First-principles data

When As1 P3 Sc8 Se4 in R3̄m, rhombohedral is calculated with PBEsol, the volume is 19 Å³/atom.